Calculated properties

rev-vdW-DF2 run on RhI3 adsorbed on Si-terminated MnP-type RhSi(011) (axes b < a < c) finished: shortest Rh-Si distance (adsorbate Rh, surface Si) = 2.38 Å, minimum Rh-Rh bond length between adsorbate and surface = 2.81 Å, shortest I-Rh distance (adsorbate I, surface Rh) = 2.79 Å, length of the longest Rh-I bond within the adsorbed species = 2.74 Å